First-principles data

Q: What does HSE06 on r²SCAN geometries give for a Zn atom (bonded to 4 O; 2.38 Å from the defect) at interstitial H (charge -1; as a hydroxyl; nearest metals Zn at 2.4 Å, Zn at 2.5 Å, Ga at 2.5 Å, Zn at 2.9 Å and Zn at 3.1 Å) in amorphous InGaZnO₄ cooled from the melt at 270 K/ps (remark: such values missed their lab check; a learned potential made the glass; metals trap two of the electrons, and in HSE06 such forms are almost never as stable as charge +1)?
A: The C_Q (e²qQ/h) of ⁶⁷Zn is -20.4 MHz.